## substitutional chlorine impurity (Cl_O) in amorphous Ga2O3, O site, d(Ga–O) = 1.86, 1.86, 1.89 Å in the defect-free cell
HSE06 (relaxed in HSE06) results
remark: a learned potential made the glass; not checked against measurements; one site in one model; one of its charges may have a lower form; may include the glass's own relaxation; includes a lasting rearrangement of the glass
(1+/1-) CTL below the CBM: -0.17 eV

## Ni2Al3 (P-3m1), Cl trapped at a vacancy of Ni, Cl next to 4 Al, including the vacancy's formation, Cl taken from HCl with release of H2, removed Ni referred to the pure element
r²SCAN+rVV10 on rescaled r²SCAN geometries results
remark: not checked against measurements
solution energy without ZPE correction: 3.45 eV
zero-point-corrected dissolution energy (zero-point term from r²SCAN): 3.44 eV